Simulation summary

Calculations on an isolated 0.43 nm thick (10-10) slab of hexagonal Co (cobalt) in P63/mmc (4 atomic layers, Co termination top and bottom, bulk-truncated d12 = 0.71 Å) with r2SCAN on rescaled PBEsol geometries yield a largest atomic magnetic moment of 1.99 μB, a lowest atomic magnetic moment (negative if opposed to the largest) of 1.86 μB and a net sum of the atomic magnetic moments (per 4-atom cell) of 7.70 μB.
Calculations on a free-standing wire, 0.98 nm across and running along [100], of cubic Rh (rhodium metal) in Fm-3m (21 atoms/cell) with r²SCAN (remark: magnetic here, unlike the bulk, perhaps spuriously; functionals differ widely on its moments) yield a largest atomic magnetic moment of 0.85 μB, a lowest atomic magnetic moment (negative if opposed to the largest) of -0.85 μB and a net sum of the atomic magnetic moments (per 21-atom cell) of 0.00 μB.
Calculations on a free-standing wire, 1.22 nm across and running along [0001], of hexagonal Ru (ruthenium metal) in P63/mmc (37 atoms/cell) with RPBE on rescaled r2SCAN geometries (remark: functionals differ widely on its moments) yield a largest atomic magnetic moment of 0.81 μB, a lowest atomic magnetic moment (negative if opposed to the largest) of -0.80 μB and a net sum of the atomic magnetic moments (per 37-atom cell) of 1.34 μB.
Calculations on a free-standing 0.93 nm diameter [110] nanowire of CoAl in Pm-3m (24 atoms per repeat, as Al12Co12) with RPBE on rescaled PBEsol geometries yield a largest atomic magnetic moment of 1.20 μB, a lowest atomic magnetic moment (negative if opposed to the largest) of -0.03 μB and a net sum of the atomic magnetic moments (per 24-atom cell) of 7.42 μB.
Calculations on a free-standing wire, 0.44 nm across and running along [111], of cubic RhAl (rhodium aluminide) in Pm-3m (6-atom Al3Rh3 repeat unit) with RPBE on rescaled r2SCAN geometries (remark: its moments gain little, and may vanish with more k-points) yield a largest atomic magnetic moment of 0.22 μB, a lowest atomic magnetic moment (negative if opposed to the largest) of 0.00 μB and a net sum of the atomic magnetic moments (per 6-atom cell) of 0.66 μB.
With r²SCAN, we obtain for a free-standing wire, 0.55 nm across and running along [100], of orthorhombic TiSi2 (titanium disilicide) in Cmcm (6-atom Ti2Si4 repeat unit) (remark: magnetic here, unlike the bulk, perhaps spuriously) a largest atomic magnetic moment of 0.54 μB, a lowest atomic magnetic moment (negative if opposed to the largest) of -0.11 μB and a net sum of the atomic magnetic moments (per 6-atom cell) of 0.55 μB.
With RPBE on rescaled r2SCAN geometries, we obtain for a free-standing wire, 1.5 nm across and running along [110], of cubic PtAl in P213 (84-atom Al42Pt42 repeat unit) (remark: functionals differ widely on its moments) a largest atomic magnetic moment of 0.08 μB, a lowest atomic magnetic moment (negative if opposed to the largest) of 0.00 μB and a net sum of the atomic magnetic moments (per 84-atom cell) of 0.15 μB.
With r²SCAN, we obtain for a free-standing wire, 1.33 nm across and running along [111], of cubic RuAl (ruthenium aluminide) in Pm-3m (54-atom Al27Ru27 repeat unit) (remark: magnetic here, unlike the bulk, perhaps spuriously; functionals differ widely on its moments) a largest atomic magnetic moment of 0.76 μB, a lowest atomic magnetic moment (negative if opposed to the largest) of -0.02 μB and a net sum of the atomic magnetic moments (per 54-atom cell) of 9.48 μB.